DFT results

formula, symmetry, case, method, result, measured
Ca5Al2Sb6, No. 55, -, GW (G₀W₀@HSE06), computed VBM–CBM gap 0.9 eV, band gap 0.5 eV
VMo2O6, No. 136, -, r2SCAN+U, volume per atom 11 Å^3/atom, -
Li3Ni4SbO8, No. 139, -, hybrid DFT (HSE06), maximum magnetic moment on an individual atom 1.68 μ_B; saturation magnetization 0.00 T; energy of the lowest non-ferromagnetic order relative to the ferromagnetic state -111 meV per magnetic atom, -
LaAl, Cmcm, (001) surface, DFT (r2SCAN), surface energy 1.0 J/m², -